Calculated properties

compound	space group	method	electronic density of states near the Fermi level (within about 0.4 eV) [states/eV per atom]
SnGaNi	F-43m	LDA	0.368